crystal	system	theory	remark	result
a-HfO<sub>2</sub> surface, F surface density 6.7 nm⁻²	etch step *HfF4 + *O + HF(g) + H2O(g) → *HfF4-F + *O-H + H2O(g) (HF splitting its H-F bond over HfF4 and O, with H2O as the proton's relay), one Hf at the site coordinated before the step to O at 1.96, 2.03 and 2.03 Å and F at 2.16, 2.18, 2.25 and 2.43 Å, 1.19 nm² simulation cell	HSE06-D3(BJ)//r2SCAN+rVV10	not checked against measurements; a barrierless path may exist; a higher saddle may lie on the way; one patch of a glass that a learned potential made; one site of one small amorphous model; other bonds change too; the product isn't quite the equation's; the saddle covers only a later part of the step; the saddle covers only part of the step; the surface is metastable, as it has a lower form	reverse barrier from the adsorbed products 0.36 eV
clean silicon (001) 2×1 surface with SB steps of the rebonded type	reaction Si3H8(g) → SiH(SiH3)2* + H* (dissociative adsorption) at two neighbouring rebonded atoms at a step's foot (bare Si and bare Si), surface supercell of 4.73 nm²	r2SCAN+rVV10	this method missed its lab check on barriers; a structure isn't fully relaxed; other bonds change too; the steps were kept buckled, though a level form with spins is lower in some methods	ΔE‡_rev 2.16 eV
Ge(100)-2×1 with the dangling bond of every dimer atom saturated by one H	etch step (*Ge)GeF3 + HF(g) → *GeH + GeF4(g) (HF breaking the last Ge-Ge back bond; once the site has reacted with 2 HF), in-plane cell area of 1.28 nm²	HSE06-D3(BJ)//r2SCAN+rVV10 with a ωB97M-V cluster correction	r2SCAN+rVV10 missed its lab check on barriers; a lower path may exist; may include the relief of strain in an etched pit	reverse barrier from the adsorbed products 1.43 eV
an O vacancy near the interface of amorphous Al2O3 on amorphous InGaZn4O7	6.7 Å into the amorphous InGaZn4O7 from interface 2, total charge 0, reaction: the O vacancy + H2 → 2 H on its cations	DFT (r2SCAN)	one path at one site in one model; the products have a lower arrangement; not checked against measurements	energy of the transition state relative to the final state 0.88 eV; reaction energy, ΔE -0.12 eV
SiO<sub>2</sub>(101) surface (α-cristobalite) bearing 4.9 OH/nm² as single silanols	reaction O-Hf(C5H5)(NMe2)2* + NH3 → O-Hf(C5H5)(NH2)(NMe2)* + HNMe2 (co-reactant's ligand exchange; following O-H* + HfCp(NMe2)3 → O-Hf(C5H5)(NMe2)2* + HNMe2; the grafted Hf is bonded to one O of the surface), surface supercell of 1.63 nm²	RPBE//r2SCAN+rVV10	r2SCAN+rVV10 missed its lab check on barriers; a higher saddle may lie on the way; a lower path may exist; other bonds change too	reverse barrier from the adsorbed products 0.84 eV
Si_3≡Si• near SiO<sub>2</sub> on Si<sub>0.75</sub>Ge<sub>0.25</sub>(001) strained to the Si lattice	0.8 Å into the Si0.75Ge0.25 from interface 2, total charge 0, reaction: Si• + NH3 → Si-NH2 + H	r2SCAN+rVV10	one path at one site in one model; the bonds that change differ from those named; the released atom ends up bonded, not free; the products have a lower arrangement; not checked against measurements	energy of the transition state relative to the final state 0.75 eV
As dangling bond backed by one As atom, one Ga atom and one In atom near the Al<sub>2</sub>O<sub>3</sub> interface with the As-terminated (001) face of In<sub>0.5</sub>Ga<sub>0.5</sub>As	1.4 Å into the In0.5Ga0.5As from interface 2, the lower As-terminated (001) face of In0.5Ga0.5As against Al2O3, total charge +1, reaction: As-H + H in a bond of the channel → bare As + H2	hybrid DFT (HSE06)	one path at one site in one model; the bonds that change differ from those named; an end point may not be fully relaxed; more than one step, with one saddle converged; the path dips below its end; the products have a lower arrangement; not checked against measurements	energy of the transition state relative to the final state 1.08 eV
near-interface Si dangling bond with three O neighbours in SiO<sub>2</sub>/Si(001) (model 2)	2.6 Å into the amorphous SiO2 from interface 1, total charge 0, reaction: Si-H → bare Si + H on a nearby anion	DFT (r2SCAN)	one path at one site in one model; the products have a lower arrangement; the same calculation in HSE06 missed its lab check	energy of the transition state relative to the final state 0.77 eV; reaction energy, ΔE 2.82 eV